Simulation summary

Calculations on the reaction O-H* + Si2Cl6 → O-Si(SiCl3)Cl2* + HCl at a full inhibitor layer of (dimethylamino)trimethylsilane (bound by SiMe3(NMe2) + H* → SiC3H9* + C2H7N; 2.8 per nm²), less one molecule per cell, on amorphous SiO₂ surface with an OH density of 4.1 nm⁻² (1.45 nm² cell) with ωB97M-V//r²SCAN+rVV10 (remark: not checked against measurements; one patch of a glass that a learned potential made; the slab has a lower form) yield a transition-state energy (relative to the separated reactants) of 0.69 eV, an activation barrier (from the adsorbed state) of 1.35 eV, a shift of the transition-state energy by the inhibitor (inhibited less uninhibited surface, each at its best site) of 0.67 eV, a reaction energy (from the separated reactants to the adsorbed products) of -0.35 eV and a reaction energy (from the separated reactants to the separated products) of -0.04 eV.